Q: What does rVV10 give for Ti2SSeTe2 (space group No. 156) (-3.6% (0001) biaxial strain, out-of-plane dimension fixed)?
A: The lowest optical-branch frequency at the BZ center (negative for an imaginary mode) is 27.12 1/cm.

Task: estimate the r2SCAN meta-GGA result for SrCaZn2Cl8 (space group I-4).
Answer: lowest optical-branch frequency at the BZ center (negative for an imaginary mode) 64.14 1/cm, average electronic part of the relative permittivity 3.071, direction-averaged n(0) 1.752 and double refraction (ne − no) -0.027

Task: estimate the r2SCAN meta-GGA result for Y2CrN (space group No. 166) (+3% (0001) biaxial strain, out-of-plane dimension fixed).
Answer: lowest optical-branch frequency at the BZ center (negative for an imaginary mode) 72.05 1/cm

Q: What does GGA-PBEsol give for BeZn3SSe3 (space group No. 156)?
A: The lowest optical-branch frequency at the BZ center (negative for an imaginary mode) is 45.72 1/cm, the average electronic part of the relative permittivity is 6.616, the direction-averaged n(0) is 2.572 and the double refraction (ne − no) is 0.047.

Q: What does GGA-PBEsol give for ordered AlAs0.25Sb0.75 (space group No. 25)?
A: The lowest optical-branch frequency at the BZ center (negative for an imaginary mode) is 58.21 1/cm.

Task: estimate the r2SCAN meta-GGA result for CuCdAlS3 (space group Cm) (-1% biaxial strain in the (001) plane).
Answer: lowest optical-branch frequency at the BZ center (negative for an imaginary mode) 58.47 1/cm

Task: estimate the GGA-PBEsol result for Zn4SnGeO8 (space group No. 216).
Answer: lowest optical-branch frequency at the BZ center (negative for an imaginary mode) 94.90 1/cm, directionally averaged lattice thermal conductivity κL at 300 K 7.272 W/m-K and mean κ_lat of the monoisotopic crystal at T = 300 K 7.367 W/m-K

Task: estimate the rVV10 result for TiMo3S4Te4 (space group P3m1) (+0.5% uniaxial strain along [11-20]).
Answer: lowest optical-branch frequency at the BZ center (negative for an imaginary mode) 14.14 1/cm

Task: estimate the MACE-MPA-0 (machine-learned potential) result for NbW4Mo (space group C2/m) (-1.5% uniaxial strain along [010]).
Answer: lowest optical-branch frequency at the BZ center (negative for an imaginary mode) 143.3 1/cm

Task: estimate the r2SCAN meta-GGA result for ordered Cd0.75Zn0.25S (space group No. 38).
Answer: lowest optical-branch frequency at the BZ center (negative for an imaginary mode) 42.78 1/cm, directionally averaged lattice thermal conductivity κL at 300 K 8.712 W/m-K and mean κ_lat of the monoisotopic crystal at T = 300 K 9.045 W/m-K

Task: estimate the DFT-LDA result for TiSe (space group No. 194) (ε_[0001] = -0.5%, uniaxial).
Answer: lowest optical-branch frequency at the BZ center (negative for an imaginary mode) 178.8 1/cm

Q: What does r2SCAN meta-GGA give for orthorhombic Cu2GeSe3 (biaxially strained by -0.5% in the (010) plane)?
A: The lowest optical-branch frequency at the BZ center (negative for an imaginary mode) is 52.11 1/cm.

Task: estimate the GGA-PBEsol result for Fr2Ga2Sb2O (space group No. 12).
Answer: lowest optical-branch frequency at the BZ center (negative for an imaginary mode) 37.72 1/cm

Task: estimate the GGA-PBEsol result for HfLi2 (space group No. 191).
Answer: lowest optical-branch frequency at the BZ center (negative for an imaginary mode) 170.7 1/cm, phonon resistivity ρph perpendicular to c at T = 300 K 45.65 uOhm cm, c-axis ρe-ph at 300 K 22.98 uOhm cm, λep 0.622 and electronic mean free path at T = 300 K 4.913 nm

Task: estimate the GGA-PBEsol result for ordered ZnS0.8Te0.2 (space group No. 160) (at 4.5 GPa).
Answer: lowest optical-branch frequency at the BZ center (negative for an imaginary mode) 30.97 1/cm

Q: What does BLYP give for wolframite-type MgMoO4 (space group P2/c)?
A: The lowest optical-branch frequency at the BZ center (negative for an imaginary mode) is 91.32 1/cm.

Task: estimate the PET-MAD-S 1.6 (machine-learned potential) result for TaRh2Zn (space group P4/mmm).
Answer: lowest optical-branch frequency at the BZ center (negative for an imaginary mode) 108.1 1/cm

Q: What does r2SCAN meta-GGA give for HfTa2N (space group P4/nmm) (at 2 GPa)?
A: The lowest optical-branch frequency at the BZ center (negative for an imaginary mode) is 75.06 1/cm.

Q: What does HSE06 hybrid DFT give for CaLuZn (space group No. 107)?
A: The lowest optical-branch frequency at the BZ center (negative for an imaginary mode) is 110.1 1/cm.

Q: What does PET-OMat-S (machine-learned potential) give for Hf2Pd3Ag (space group P4mm) (+1% uniaxial strain along [001])?
A: The lowest optical-branch frequency at the BZ center (negative for an imaginary mode) is 72.71 1/cm.

Task: estimate the PET-OMAD-S (machine-learned potential) result for LiLuRuH6 (space group No. 216).
Answer: lowest optical-branch frequency at the BZ center (negative for an imaginary mode) 137.4 1/cm

Q: What does PET-OMat-S (machine-learned potential) give for HfVAl (space group No. 129)?
A: The lowest optical-branch frequency at the BZ center (negative for an imaginary mode) is 89.54 1/cm.

Task: estimate the SOGGA result for ordered Ge0.625Si0.375 (space group No. 215).
Answer: lowest optical-branch frequency at the BZ center (negative for an imaginary mode) 76.65 1/cm

Task: estimate the GGA-PBEsol result for LuSbSe (space group No. 139).
Answer: lowest optical-branch frequency at the BZ center (negative for an imaginary mode) 45.16 1/cm